Simulation summary

crystal; symmetry; system; theory; formation enthalpy [eV/atom]
MnBi2S2Te2; R3m; sheet, 1 layer; LDA; -0.2